Formula, Case, Functional, Remark, Result
a (001) superlattice of rock-salt MgO and ZnO, "2 and 2 cation planes in turn, stress-free, space group P4/nmm, pseudocubic axes a ≤ b", PBEsol on r2SCAN+rVV10 geometries, not checked against measurements, mean Born effective charge Z*aa of Mg 1.98 e; mean magnesium dynamical effective charge along the b axis 1.98 e; average c-axis Born charge of magnesium 2.20 e; mean Born effective charge Z*aa of Zn 2.38 e; mean zinc dynamical effective charge along the b axis 2.38 e; average c-axis Born charge of zinc 2.12 e
Mg/Sb co-substituted anatase TiO₂ with 2 Mg and 4 Sb on the Ti sublattice per 12 f.u., "minimum-energy configuration among those examined, no residual stress, sp. gr. P1̄, anatase parent-cell axes (a ≤ b)", PBEsol on r2SCAN+rVV10 geometries, not checked against measurements, mean Born effective charge Z*aa of Mg 2.51 e; mean magnesium dynamical effective charge along the b axis 2.21 e; average c-axis Born charge of magnesium 2.40 e; mean Born effective charge Z*aa of Ti 5.08 e; mean titanium dynamical effective charge along the b axis 5.83 e; average c-axis Born charge of titanium 5.07 e